We ran r2SCAN on a KPbSb(102) slab (Pnma) (remark: may be polar) and found that its specific surface energy is 0.30 J/m2.